Relaxed structures from a DFT study of a vacancy of O at the 180° domain wall on (010) in polar orthorhombic (Pca21) HfO2

They can include metastable forms and reference structures, such as a clean host or a free molecule. Learned potentials proposed many of the starting structures, and made any amorphous part.

The defect with the wall at one place (Hf72O143, charge +2), relaxed in r2SCAN+rVV10:
215
Lattice="5.013 5.2835 0 -5.013 5.2835 0 -0.0003 0.0006 45.7953" pbc="T T T"
O -3.717 6.335 0.004
O 1.296 6.335 0.004
Hf 0.107 2.537 1.245
Hf 0.107 7.821 1.245
Hf -2.389 5.376 1.253
Hf 2.625 5.376 1.253
O -0.693 0.739 2.27
O -0.693 6.023 2.27
O -3.198 7.189 2.263
O 1.815 7.189 2.263
O -0.77 3.417 2.844
O -3.278 4.507 2.846
O 1.735 4.507 2.845
O -0.77 8.7 2.844
Hf -2.478 2.793 3.92
Hf 2.534 2.793 3.92
Hf 0.028 5.129 3.925
Hf 0.028 10.412 3.925
O -1.213 1.443 4.927
O -3.72 6.482 4.926
O 1.293 6.482 4.926
O -1.213 6.726 4.927
O 1.29 3.847 5.28
O -1.217 4.077 5.281
O 3.796 4.077 5.281
O 1.29 9.131 5.28
Hf 0.039 2.479 6.29
Hf -2.467 5.448 6.289
Hf 2.546 5.448 6.289
Hf 0.039 7.762 6.29
O -0.674 0.712 7.296
O 1.833 1.933 7.296
O -0.674 5.996 7.296
O 1.832 7.216 7.296
O -0.669 3.351 7.989
O -3.176 4.579 7.988
O 1.837 4.579 7.988
O -0.669 8.635 7.989
Hf -2.466 2.81 8.976
Hf 2.547 2.81 8.976
Hf 0.041 5.121 8.977
Hf 0.041 10.404 8.977
O -1.226 1.44 10.006
O -3.733 6.494 10.005
O 1.28 6.494 10.005
O -1.226 6.724 10.006
O 1.3 3.84 10.357
O -1.206 4.093 10.358
O 3.807 4.093 10.358
O 1.3 9.124 10.357
Hf 0.024 2.495 11.348
Hf -2.482 5.442 11.341
Hf 2.531 5.442 11.341
Hf 0.024 7.779 11.348
O -0.792 6.074 12.447
O 4.221 6.074 12.446
O 1.716 7.141 12.45
O 1.716 1.857 12.45
O -0.693 3.383 13.019
O -3.201 4.542 13.007
O 1.812 4.542 13.007
O -0.692 8.666 13.02
Hf -2.401 2.756 14.021
Hf 2.613 2.756 14.022
Hf -4.89 5.192 14.008
Hf 0.124 5.192 14.007
O -1.316 1.547 15.346
O 1.306 3.733 15.289
O -1.205 4.25 15.277
O 3.807 4.251 15.277
O -3.816 6.439 15.303
O 1.198 6.439 15.302
O -1.317 6.83 15.349
O 1.306 9.017 15.29
Hf -0.068 2.775 16.476
Hf -2.564 5.23 16.47
Hf 2.449 5.231 16.47
Hf -0.067 8.059 16.478
O -1.762 3.432 17.56
O 3.248 3.431 17.561
O -4.275 4.593 17.553
O 0.739 4.592 17.553
O 0.744 1.934 18.156
O -1.769 6.078 18.161
O 3.247 6.082 18.156
O 0.742 7.219 18.155
Hf -0.028 0.2 19.15
Hf -0.031 5.475 19.151
Hf -2.537 7.819 19.153
Hf 2.479 7.822 19.155
O 1.234 3.883 20.222
O -1.268 4.128 20.232
O 3.742 4.13 20.225
O 1.236 9.182 20.224
O 1.18 1.25 20.595
O -1.322 1.491 20.577
O 1.183 6.536 20.577
O -1.325 6.774 20.585
Hf -0.044 2.847 21.537
Hf -2.552 5.174 21.533
Hf 2.458 5.174 21.518
Hf -0.052 8.145 21.511
O -1.836 3.407 22.59
O 3.182 3.414 22.607
O -4.345 4.612 22.61
O 0.66 4.618 22.573
O 0.634 1.993 23.338
O -1.893 6.035 23.3
O 3.144 6.024 23.267
O 0.621 7.273 23.273
Hf -0.077 0.223 24.239
Hf -0.058 5.525 24.199
Hf -2.56 7.822 24.233
Hf 2.397 7.802 24.19
O 1.209 3.951 25.244
O -1.298 4.139 25.265
O 1.213 9.194 25.311
O 3.717 4.142 25.35
O -1.381 1.507 25.592
O 1.158 6.508 25.665
O -1.339 6.797 25.654
O 1.128 1.318 25.815
Hf -0.157 2.936 26.441
Hf -2.564 5.188 26.644
Hf 2.463 5.167 26.633
Hf -0.031 8.112 26.639
O -1.777 3.432 27.686
O 0.774 4.346 27.748
O -4.259 4.624 27.728
O -1.709 8.736 27.796
O 3.413 6.122 28.239
O -1.815 6.092 28.313
O 0.753 7.12 28.282
Hf -0.049 5.388 29.348
Hf 4.878 5.23 29.418
Hf 2.475 7.735 29.351
Hf -2.409 7.788 29.465
O 1.16 3.725 30.345
O -1.351 4.082 30.346
O -3.781 6.412 30.367
O 1.155 9 30.383
O 3.659 4.025 30.45
O -1.282 1.386 30.71
O 1.23 6.38 30.666
O -1.264 6.696 30.755
Hf -0.109 2.786 31.768
Hf -2.589 5.096 31.758
Hf 2.415 5.093 31.841
Hf -0.031 8.024 31.841
O -1.875 3.338 32.717
O 0.641 4.538 32.737
O 0.642 9.85 32.697
O -1.828 8.606 32.766
O 0.737 1.852 33.323
O -1.798 5.968 33.394
O 3.21 5.994 33.424
O 0.737 7.143 33.427
Hf -0.026 0.123 34.479
Hf -0.031 5.406 34.498
Hf -2.533 7.718 34.476
Hf 2.492 7.733 34.503
O 1.196 3.808 35.408
O -1.31 4.041 35.422
O 3.708 4.045 35.423
O 1.195 9.1 35.406
O -1.246 1.394 35.793
O -3.767 6.462 35.771
O 1.255 6.469 35.803
O -1.256 6.674 35.788
Hf -0.031 8.062 36.85
Hf -0.026 2.779 36.855
Hf -2.541 5.084 36.854
Hf 2.481 5.079 36.852
O -1.836 3.309 37.79
O 0.672 4.551 37.791
O -1.836 8.589 37.794
O 0.67 9.835 37.789
O 0.707 1.889 38.487
O -1.805 5.966 38.491
O 3.208 5.967 38.491
O 0.697 7.181 38.495
Hf -0.013 0.13 39.543
Hf -0.012 5.414 39.541
Hf -2.518 7.732 39.544
Hf 2.492 7.732 39.542
O 1.223 3.815 40.499
O -1.284 4.049 40.501
O 3.729 4.049 40.502
O 1.223 9.1 40.501
O -1.246 1.408 40.858
O -3.753 6.456 40.859
O 1.261 6.456 40.859
O -1.245 6.691 40.861
Hf 0 2.765 41.909
Hf -2.506 5.102 41.913
Hf 2.506 5.102 41.913
Hf 0.001 8.049 41.91
O -1.732 3.367 42.928
O -4.241 4.499 42.928
O 0.772 4.499 42.927
O -1.732 8.651 42.928
O 0.75 1.874 43.524
O -1.759 5.988 43.53
O 3.254 5.988 43.53
O 0.75 7.157 43.525
Hf -0.048 0.069 44.593
Hf -0.048 5.352 44.593
Hf -2.563 7.807 44.587
Hf 2.45 7.807 44.588
O -1.208 1.557 45.79
O 1.236 3.76 45.758
O -1.265 4.132 45.788
O 3.748 4.132 45.788
O -1.208 6.84 45.79
O 1.236 9.043 45.759

The defect with the wall at one place (Hf72O143, charge +2), relaxed in r2SCAN+rVV10:
215
Lattice="5.013 5.2835 0 -5.013 5.2835 0 -0.0003 0.0006 45.7953" pbc="T T T"
O -1.376 1.551 0
O -1.246 4.132 0.024
O 3.766 4.133 0.025
O -1.377 6.835 0.002
O 1.268 3.728 0.067
O 1.267 9.014 0.063
Hf -0.002 2.51 1.181
Hf -2.514 5.334 1.176
Hf 2.497 5.336 1.178
Hf 0.001 7.795 1.183
O 1.681 1.841 2.285
O -0.816 5.986 2.272
O 4.197 5.984 2.273
O 1.692 7.134 2.273
O -0.81 3.351 2.862
O -3.312 4.485 2.87
O 1.698 4.485 2.869
O -0.809 8.638 2.866
Hf -2.539 2.746 3.86
Hf 2.47 2.748 3.856
Hf -0.037 5.091 3.856
Hf -0.027 10.38 3.854
O -1.304 1.403 4.95
O 1.198 6.436 4.936
O -1.314 6.689 4.944
O -3.807 6.428 4.97
O 1.269 3.779 5.303
O 3.775 4.048 5.285
O -1.244 4.051 5.284
O 1.269 9.071 5.303
Hf -0.019 2.43 6.25
Hf -2.526 5.387 6.246
Hf 2.491 5.388 6.227
Hf -0.033 7.73 6.223
O -0.766 5.991 7.311
O 4.241 5.964 7.342
O 1.707 7.124 7.31
O 1.707 1.833 7.417
O -0.739 3.321 7.952
O -3.207 4.547 8.022
O 1.807 4.52 7.983
O -0.69 8.619 8.003
Hf -2.524 2.728 8.881
Hf 0.043 5.087 8.88
Hf 2.566 2.773 8.955
Hf 0.033 10.373 8.964
O -1.292 1.406 9.977
O -1.274 6.664 10.022
O 1.226 6.365 10.066
O -1.195 4.019 10.275
O 1.308 8.986 10.344
O 1.304 3.711 10.385
O 3.814 4.076 10.38
O -3.789 6.397 10.363
Hf -0.144 2.495 11.261
Hf -2.417 5.22 11.307
Hf 2.509 5.377 11.378
Hf -0.015 7.726 11.374
O -0.738 0.802 12.418
O 1.705 7.109 12.449
O -0.956 6.114 12.491
O -0.843 3.446 12.932
O 1.687 4.337 12.982
O -3.306 4.614 13.001
O -0.774 8.707 13.043
Hf -2.52 2.82 14.085
Hf -0.002 5.158 14.091
Hf 0.013 10.462 14.081
Hf 2.62 2.929 14.287
O -3.68 6.596 14.913
O -1.213 1.504 15.075
O 1.302 6.502 15.064
O -1.171 6.78 15.136
O -1.252 4.132 15.379
O 1.253 9.188 15.42
O 1.256 3.945 15.487
O 3.763 4.128 15.465
Hf 0.013 2.528 16.491
Hf -2.471 5.501 16.485
Hf 2.523 5.52 16.524
Hf 0.068 7.791 16.534
O -0.647 0.739 17.422
O 1.838 1.989 17.385
O 1.852 7.271 17.45
O -0.671 6.011 17.455
O -0.71 3.401 18.127
O -3.208 4.609 18.124
O -0.704 8.678 18.143
O 1.813 4.615 18.16
Hf 2.507 2.846 19.189
Hf -2.499 2.86 19.216
Hf 0.004 5.16 19.208
Hf 0.002 10.443 19.193
O -1.228 1.467 20.126
O -3.734 6.542 20.116
O 1.276 6.544 20.132
O -1.232 6.751 20.134
O 1.234 3.897 20.515
O -1.272 4.101 20.514
O 3.737 4.099 20.507
O 1.233 9.195 20.514
Hf 0.003 2.509 21.56
Hf -2.507 5.498 21.56
Hf 2.509 5.49 21.558
Hf 0 7.795 21.558
O -0.694 0.733 22.501
O 1.808 1.98 22.504
O -0.697 6.021 22.505
O 1.811 7.266 22.503
O -0.72 3.39 23.209
O -3.226 4.61 23.209
O 1.786 4.61 23.209
O -0.723 8.674 23.209
Hf -2.52 2.842 24.249
Hf -0.014 5.158 24.249
Hf -0.013 10.44 24.25
Hf 2.493 2.842 24.251
O -1.255 1.471 25.213
O -3.761 6.526 25.216
O 1.252 6.526 25.216
O -1.255 6.755 25.214
O 1.222 3.881 25.575
O -1.285 4.116 25.573
O 3.728 4.115 25.574
O 1.221 9.165 25.575
Hf -0.03 2.523 26.614
Hf -2.536 5.47 26.619
Hf 2.477 5.47 26.619
Hf -0.03 7.807 26.615
O 1.699 1.92 27.642
O -0.804 6.076 27.642
O 4.209 6.076 27.641
O 1.7 7.203 27.642
O -0.776 3.415 28.237
O -3.28 4.588 28.245
O 1.734 4.588 28.245
O -0.776 8.698 28.237
Hf -2.476 2.766 29.291
Hf 2.537 2.766 29.291
Hf 0.019 5.218 29.299
Hf 0.019 10.501 29.299
O -1.279 1.524 30.471
O 1.182 3.728 30.5
O -1.32 4.232 30.513
O 3.693 4.232 30.513
O -3.792 6.438 30.512
O 1.221 6.438 30.512
O -1.279 6.807 30.472
O 1.182 9.012 30.5
Hf -0.137 2.744 31.743
Hf -0.137 8.028 31.743
Hf -2.657 5.189 31.754
Hf 2.356 5.189 31.754
O -1.849 3.371 32.767
O 3.164 3.371 32.767
O 0.66 4.542 32.777
O 0.66 9.825 32.777
O 0.724 1.867 33.356
O -1.78 6.052 33.357
O 3.233 6.052 33.357
O 0.724 7.151 33.356
Hf -0.069 0.152 34.426
Hf -0.069 5.435 34.426
Hf -2.576 7.772 34.42
Hf 2.437 7.772 34.42
O 1.174 3.839 35.435
O -1.332 4.081 35.434
O 3.68 4.081 35.434
O 1.174 9.122 35.435
O -1.336 1.433 35.788
O -3.842 6.487 35.79
O 1.171 6.487 35.79
O -1.336 6.716 35.789
Hf -0.083 2.802 36.79
Hf -2.59 5.116 36.789
Hf 2.423 5.116 36.789
Hf -0.083 8.085 36.79
O -1.877 3.349 37.804
O 3.136 3.349 37.804
O 0.63 4.567 37.805
O 0.63 9.851 37.805
O 0.617 1.93 38.496
O -1.889 5.985 38.496
O 3.124 5.985 38.496
O 0.617 7.213 38.496
Hf -0.094 0.16 39.477
Hf -0.094 5.443 39.477
Hf -2.6 7.755 39.476
Hf 2.413 7.754 39.476
O 1.175 3.839 40.515
O -1.331 4.071 40.514
O 3.682 4.072 40.514
O 1.175 9.123 40.515
O -1.358 1.442 40.864
O -3.865 6.47 40.866
O 1.148 6.47 40.866
O -1.358 6.726 40.864
Hf -0.08 2.786 41.849
Hf -2.587 5.122 41.842
Hf 2.426 5.122 41.842
Hf -0.08 8.07 41.848
O -1.764 3.43 42.964
O 3.249 3.43 42.964
O 0.744 4.483 42.961
O 0.744 9.767 42.96
O 0.631 1.894 43.524
O -1.875 6.026 43.512
O 3.14 6.025 43.512
O 0.631 7.177 43.523
Hf 2.334 2.525 44.519
Hf -0.189 5.373 44.505
Hf 4.825 5.372 44.507
Hf 2.334 7.807 44.518
O -3.878 6.313 45.786
O 1.133 6.312 45.784

The defect with the wall at one place (Hf72O143, charge +2), relaxed in r2SCAN+rVV10:
215
Lattice="5.013 5.2835 0 -5.013 5.2835 0 -0.0003 0.0006 45.7953" pbc="T T T"
O -1.24 4.145 0.019
O 3.773 4.145 0.019
O -3.758 6.353 0.001
O 1.255 6.353 0.002
Hf 0.079 2.56 1.213
Hf -2.413 5.393 1.223
Hf 2.6 5.393 1.223
Hf 0.079 7.844 1.213
O -0.718 0.761 2.265
O 1.792 1.931 2.255
O -0.718 6.045 2.265
O 1.792 7.215 2.255
O -0.763 3.427 2.851
O -3.272 4.543 2.852
O 1.741 4.542 2.852
O -0.763 8.711 2.851
Hf -2.488 2.815 3.892
Hf 2.525 2.815 3.892
Hf 0.019 5.151 3.898
Hf 0.019 10.435 3.898
O -1.234 1.464 4.926
O -3.74 6.508 4.925
O 1.272 6.508 4.925
O -1.234 6.747 4.926
O 1.292 3.869 5.28
O -1.215 4.103 5.282
O 3.798 4.102 5.282
O 1.292 9.153 5.28
Hf 0.029 2.505 6.263
Hf -2.477 5.471 6.262
Hf 2.536 5.471 6.262
Hf 0.029 7.788 6.263
O -0.69 0.743 7.297
O 1.816 1.951 7.298
O -0.691 6.027 7.298
O 1.817 7.235 7.296
O -0.667 3.374 7.986
O -3.174 4.606 7.986
O 1.839 4.605 7.986
O -0.666 8.657 7.987
Hf -2.465 2.837 8.947
Hf 2.55 2.836 8.95
Hf 0.043 5.146 8.949
Hf 0.043 10.43 8.95
O -1.236 1.47 10.007
O -3.743 6.515 10.013
O 1.269 6.517 10.007
O -1.237 6.754 10.014
O 1.314 3.857 10.356
O -1.194 4.129 10.355
O 3.82 4.128 10.356
O 1.315 9.143 10.357
Hf 0.022 2.521 11.322
Hf -2.481 5.466 11.323
Hf 2.533 5.469 11.319
Hf 0.027 7.806 11.322
O 1.673 1.859 12.479
O -0.828 6.135 12.476
O 4.19 6.126 12.466
O 1.689 7.152 12.462
O -0.695 3.43 12.997
O -3.193 4.57 13.008
O 1.818 4.563 12.998
O -0.68 8.719 13.004
Hf -2.381 2.784 13.988
Hf 2.645 2.788 13.973
Hf -4.877 5.225 13.988
Hf 0.128 5.202 13.981
O -1.361 1.578 15.345
O 1.327 3.718 15.274
O -1.178 4.264 15.283
O 3.832 4.273 15.279
O 1.143 6.432 15.332
O 1.324 9.018 15.287
O -3.883 6.416 15.39
O -1.374 6.861 15.359
Hf 2.442 5.237 16.441
Hf -0.073 8.065 16.44
Hf -0.052 2.763 16.467
Hf -2.563 5.224 16.468
O 0.748 4.573 17.541
O -1.744 3.437 17.564
O -4.25 4.564 17.601
O -1.741 8.729 17.586
O 3.248 6.076 18.124
O 0.721 7.201 18.129
O 0.728 1.935 18.217
O -1.792 6.083 18.167
Hf -0.029 5.488 19.112
Hf 2.418 7.826 19.098
Hf -0.053 0.198 19.157
Hf -2.532 7.84 19.15
O 1.224 3.916 20.195
O -1.279 4.157 20.218
O 3.733 4.164 20.302
O 1.23 9.161 20.26
O -1.381 1.526 20.494
O 1.161 6.48 20.575
O -1.336 6.813 20.571
O 1.123 1.287 20.743
Hf -0.152 2.916 21.382
Hf -2.553 5.187 21.577
Hf 2.468 5.173 21.569
Hf -0.02 8.096 21.572
O -1.749 3.441 22.635
O 0.809 4.318 22.701
O -4.224 4.601 22.674
O -1.666 8.75 22.754
O 3.457 6.14 23.148
O -1.79 6.103 23.235
O 0.792 7.089 23.194
Hf 4.88 5.214 24.338
Hf -0.044 5.376 24.274
Hf 2.485 7.732 24.28
Hf -2.408 7.789 24.397
O 1.161 3.713 25.294
O -1.349 4.084 25.285
O -3.776 6.393 25.284
O 1.157 8.982 25.319
O 3.658 4.024 25.391
O -1.282 1.383 25.639
O 1.229 6.366 25.594
O -1.265 6.696 25.686
Hf -0.117 2.782 26.705
Hf -2.593 5.095 26.687
Hf 2.412 5.088 26.773
Hf -0.034 8.019 26.773
O 0.64 9.847 27.63
O -1.879 3.337 27.653
O 0.639 4.533 27.676
O -1.827 8.604 27.706
O 0.735 1.847 28.257
O -1.8 5.965 28.326
O 3.209 5.992 28.357
O 0.735 7.138 28.361
Hf -0.031 0.12 29.409
Hf -0.036 5.403 29.43
Hf -2.537 7.714 29.408
Hf 2.488 7.729 29.435
O 1.194 3.806 30.343
O 1.193 9.099 30.34
O -1.313 4.036 30.356
O 3.706 4.041 30.357
O -1.253 1.388 30.729
O -3.775 6.46 30.706
O 1.248 6.468 30.739
O -1.264 6.669 30.724
Hf -0.033 2.779 31.784
Hf -2.548 5.079 31.784
Hf 2.474 5.075 31.782
Hf -0.038 8.062 31.779
O -1.85 3.302 32.718
O 0.658 4.554 32.719
O -1.849 8.582 32.722
O 0.657 9.838 32.718
O 0.693 1.892 33.427
O -1.819 5.959 33.43
O 3.195 5.961 33.43
O 0.684 7.183 33.435
Hf -0.016 0.135 34.474
Hf -0.015 5.419 34.472
Hf -2.521 7.724 34.476
Hf 2.489 7.725 34.473
O 1.222 3.829 35.416
O -1.285 4.033 35.416
O 3.728 4.033 35.417
O 1.222 9.114 35.417
O -1.254 1.387 35.801
O -3.761 6.476 35.802
O 1.252 6.476 35.803
O -1.254 6.669 35.803
Hf -0.018 2.783 36.828
Hf -2.524 5.082 36.829
Hf 2.489 5.082 36.83
Hf -0.018 8.067 36.828
O -1.828 3.312 37.791
O 0.678 4.555 37.791
O -1.828 8.595 37.791
O 0.678 9.839 37.791
O 0.689 1.906 38.498
O -1.817 5.963 38.498
O 3.196 5.963 38.498
O 0.69 7.19 38.498
Hf -0.016 0.138 39.518
Hf -0.016 5.421 39.519
Hf -2.523 7.734 39.519
Hf 2.49 7.734 39.519
O 1.232 3.824 40.501
O -1.276 4.05 40.503
O 3.737 4.051 40.503
O 1.232 9.108 40.502
O -1.261 1.413 40.862
O -3.767 6.461 40.861
O 1.246 6.461 40.861
O -1.261 6.697 40.862
Hf -0.004 2.773 41.881
Hf -2.511 5.107 41.887
Hf 2.502 5.107 41.887
Hf -0.004 8.056 41.881
O -1.727 3.381 42.932
O -4.236 4.495 42.933
O 0.777 4.495 42.933
O -1.727 8.665 42.932
O 0.727 1.88 43.52
O -1.784 5.99 43.53
O 3.229 5.99 43.53
O 0.726 7.164 43.52
Hf -0.068 0.081 44.566
Hf -0.068 5.364 44.566
Hf -2.59 7.813 44.556
Hf 2.423 7.813 44.556
O -1.247 1.571 45.782
O 1.259 3.779 45.768
O -1.247 6.854 45.782
O 1.259 9.062 45.768

The defect with the wall at one place (Hf72O143, charge +2), relaxed in r2SCAN+rVV10:
215
Lattice="5.013 5.2835 0 -5.013 5.2835 0 -0.0003 0.0006 45.7953" pbc="T T T"
O -1.278 1.593 0.001
O 1.23 3.802 0.005
O -3.783 6.375 -0.002
O 1.23 6.375 -0.002
O -1.278 6.877 0.001
O 1.23 9.086 0.005
Hf 0.065 2.562 1.228
Hf -2.445 5.4 1.223
Hf 2.568 5.4 1.223
Hf 0.065 7.845 1.228
O 1.772 1.926 2.266
O -0.733 6.032 2.263
O 4.28 6.033 2.263
O 1.772 7.209 2.266
O -0.776 3.423 2.859
O -3.282 4.538 2.859
O 1.731 4.538 2.859
O -0.776 8.707 2.859
Hf -2.496 2.812 3.904
Hf 2.517 2.812 3.904
Hf 0.01 5.15 3.902
Hf 0.011 10.434 3.902
O -1.235 1.458 4.929
O -3.741 6.504 4.93
O 1.271 6.504 4.93
O -1.235 6.742 4.929
O 1.289 3.868 5.288
O -1.218 4.094 5.288
O 3.795 4.093 5.288
O 1.289 9.151 5.288
Hf 0.034 2.495 6.27
Hf -2.473 5.467 6.269
Hf 2.54 5.467 6.269
Hf 0.034 7.779 6.27
O -0.668 0.725 7.294
O 1.839 1.953 7.294
O -0.668 6.01 7.295
O 1.839 7.236 7.295
O -0.648 3.361 8
O -3.155 4.601 8
O 1.859 4.601 8
O -0.647 8.645 8.001
Hf -2.453 2.83 8.96
Hf 2.56 2.83 8.96
Hf 0.054 5.133 8.96
Hf 0.053 10.416 8.96
O -1.212 1.439 9.99
O -3.718 6.524 9.991
O 1.294 6.524 9.992
O -1.212 6.723 9.994
O 1.328 3.878 10.375
O -1.179 4.085 10.375
O 3.834 4.083 10.377
O 1.328 9.163 10.376
Hf 0.061 2.493 11.315
Hf -2.445 5.471 11.316
Hf 2.569 5.47 11.318
Hf 0.064 7.777 11.319
O -0.639 0.729 12.364
O -0.647 6.021 12.372
O -3.155 7.226 12.372
O 1.869 7.233 12.366
O -0.601 3.359 13.067
O -3.109 4.606 13.073
O 1.907 4.602 13.07
O -0.593 8.641 13.076
Hf -2.403 2.837 14.009
Hf 2.611 2.828 14.006
Hf 0.102 5.134 14.009
Hf 0.109 10.426 14.007
O -1.175 1.454 15.062
O -3.672 6.504 15.101
O 1.327 6.517 15.07
O -1.184 6.735 15.093
O 1.392 3.851 15.441
O -1.123 4.122 15.431
O -1.116 9.386 15.43
O -3.615 3.866 15.466
Hf 0.101 2.49 16.372
Hf -2.405 5.46 16.414
Hf 2.621 5.454 16.372
Hf 0.098 7.792 16.355
O -0.672 0.784 17.478
O 1.794 7.162 17.475
O 1.773 1.885 17.575
O -0.713 6.148 17.551
O -0.627 3.456 18.022
O 1.938 4.573 18.098
O -0.524 8.752 18.097
O -3.071 4.646 18.194
Hf -2.324 2.795 18.968
Hf 0.197 5.13 19.043
Hf -2.2 8.082 19.019
Hf -4.855 5.208 19.134
O -1.121 1.518 20.047
O -1.214 6.755 20.32
O 1.415 3.54 20.376
O -1.05 4.121 20.423
O 1.327 6.219 20.394
O 1.409 8.841 20.41
O 3.913 4.183 20.455
O -3.832 6.204 20.843
Hf -0.073 2.523 21.449
Hf -2.411 5.02 21.644
Hf 2.474 5.061 21.638
Hf 0.078 7.802 21.556
O 3.967 6.149 22.711
O -1.315 3.441 22.868
O 1.228 3.904 22.901
O -3.784 4.119 22.901
O 1.228 6.639 22.901
O -1.241 8.724 22.933
O -1.511 6.15 23.089
Hf -0.018 5.063 24.162
Hf 2.377 7.804 24.245
Hf -0.146 10.305 24.156
Hf -2.484 7.809 24.351
O -3.739 6.206 24.957
O -1.456 4.186 25.347
O 1.042 3.543 25.425
O 3.507 4.124 25.377
O 1.128 6.222 25.408
O 1.049 8.844 25.393
O -1.343 1.475 25.479
O -1.436 6.804 25.753
Hf -2.715 5.211 26.666
Hf -0.357 2.8 26.781
Hf 2.259 5.133 26.757
Hf -0.233 8.08 26.832
O 0.515 9.932 27.607
O -2.031 3.471 27.704
O 0.519 4.576 27.703
O 3.083 3.459 27.778
O 0.685 1.888 28.224
O 3.171 6.153 28.247
O -1.883 6.071 28.321
O 0.663 7.165 28.325
Hf -0.151 0.18 29.386
Hf 2.356 2.494 29.427
Hf -0.163 5.458 29.428
Hf 2.359 7.796 29.444
O 1.06 9.154 30.334
O 1.065 3.855 30.36
O -1.439 4.107 30.37
O 3.58 4.126 30.369
O 1.117 1.225 30.698
O -1.371 1.456 30.706
O 1.13 6.521 30.729
O -1.38 6.742 30.737
Hf -0.154 2.832 31.793
Hf -2.664 5.147 31.792
Hf 2.355 5.138 31.79
Hf -0.153 8.126 31.79
O -1.963 3.363 32.723
O 3.059 3.364 32.732
O 0.55 4.607 32.729
O 0.553 9.894 32.726
O 0.599 1.948 33.426
O -1.917 6.018 33.434
O 3.104 6.026 33.425
O 0.588 7.238 33.432
Hf -0.111 0.193 34.481
Hf -0.111 5.476 34.48
Hf -2.616 7.782 34.483
Hf 2.393 7.782 34.48
O 1.13 3.884 35.422
O -1.377 4.089 35.421
O 3.636 4.091 35.422
O 1.129 9.169 35.422
O 1.162 1.246 35.806
O -1.344 1.445 35.803
O 1.163 6.529 35.805
O -1.344 6.728 35.807
Hf -0.103 2.836 36.836
Hf -2.609 5.139 36.836
Hf 2.403 5.139 36.837
Hf -0.103 8.12 36.837
O -1.908 3.367 37.796
O 3.105 3.368 37.797
O 0.598 4.607 37.796
O 0.599 9.891 37.796
O 0.619 1.96 38.502
O -1.888 6.015 38.502
O 3.126 6.016 38.501
O 0.619 7.243 38.502
Hf -0.082 0.191 39.526
Hf -0.083 5.474 39.526
Hf -2.589 7.785 39.527
Hf 2.424 7.785 39.527
O 1.169 3.875 40.507
O -1.337 4.1 40.507
O 3.676 4.101 40.507
O 1.169 9.159 40.507
O -1.32 1.465 40.865
O -3.827 6.511 40.866
O 1.186 6.511 40.866
O -1.32 6.748 40.865
Hf -0.059 2.819 41.893
Hf -2.565 5.156 41.891
Hf 2.448 5.156 41.891
Hf -0.059 8.102 41.893
O -1.78 3.431 42.936
O 3.232 3.431 42.936
O -4.286 4.546 42.936
O 0.727 4.546 42.935
O 0.684 1.936 43.532
O -1.821 6.043 43.529
O 3.192 6.043 43.528
O 0.684 7.22 43.532
Hf -0.114 0.123 44.567
Hf 2.396 2.569 44.572
Hf -0.113 5.407 44.567
Hf 2.396 7.852 44.572
O -1.279 4.167 45.789
O 3.734 4.167 45.789
